Computed values

In3Ga5Se5S3 (space group P3m1), P substituting for Se (site 5 of 5), 1 in 15 | r²SCAN+D3(BJ)-ATM | energy of substitution 2.1 eV